DFT results

Within DFT-HSE06, a Pt_Ga center in chalcopyrite CuGaTe2 [I-42d, tetragonal] (sublattice concentration 1/8) is found to have a computed widest DOS gap near the Fermi level EF of 0.689 eV and a computed E_gap (HOMO-LUMO) of 0.000 eV. When undoped CuGaTe2 (chalcopyrite, I-42d) is measured, the band gap is 1.23 eV.
A (110) thin film of SrMnZrN3 (with a thickness of about 9 Å, orientation given in the ordered crystal's own axes) was studied in DFT-PBEsol, where its magnetic moment per atom equals 0.17 Bohr magnetons per atom.
The (0001) surface of Sr4Pt2Au [R-3m, rhombohedral] (8.5 Å thick film) was studied in SCAN+rVV10, where its vacuum work function equals 2.63 eV.
Within HSE12, the (10-11) surface of Co2Al3 [R-3m, rhombohedral] (7.1 Å thick film) is found to have a magnetic moment per atom of 0.66 Bohr magnetons per atom.
Within r2SCAN+rVV10, a Co_Ir center (next to 6 Al, 4 Ir, 2 Ru and 2 Ti) in Ti2Ru3Ir3Al4 [Imm2, orthorhombic] (sublattice concentration 1/6) is found to have a substitution energy of 1.28 eV.
Within r2SCAN+SOC, a neutral Ti vacancy (site 1 of 5) in Ti12InSn3 [Pmmm] (32-atom cell, from the pure elements) is found to have an E_f of 1.72 eV.
Within r2SCAN+rVV10, a Vac_Nb^× center in NbCoTe2 [P3m1, trigonal] (36-atom supercell) (remark: doubtful: the moment doesn't fit the electron count, so bands are partly filled on this k-mesh) is found to have a net spin magnetization integrated over the cell of 2.251 Bohr magnetons and a maximum site-projected spin moment of 1.167 Bohr magnetons.
The (100) surface of perovskite RbCuF3 [I4/mcm, tetragonal] (5.9 Å thick film) was studied in DFT-HSE06 (remark: doubtful: it includes the strain energy of another functional's geometry), where its surface energy equals 0.22 J m⁻².
A Se_S^× center (site 5 of 5) in Hf2Ta2S5Se3 [P3m1, trigonal] (36-atom supercell) was studied in r2SCAN+D3(BJ), where its D(E) averaged from about 0.4 eV below to about 0.4 eV above EF equals 0.330 states/eV per atom.
Within DFT-HSE06, a neutral Ti vacancy in SrTi2Nb2O6 [P4/mmm] (44-atom cell, from the pure elements) (remark: doubtful: it includes the strain energy of another functional's geometry) is found to have an E_f of 4.79 eV.
Within DFT-PBEsol, InMnVF6 [P312, trigonal] (remark: without LO-TO splitting) is found to have a highest-frequency Γ mode without LO–TO splitting of 472 cm-1.
Within HSE06+D3, Sc2CF2 [P-3m1, trigonal] is found to have a lattice parameter a of 3.281 Å and a unit-cell edge length c of 6.767 Å.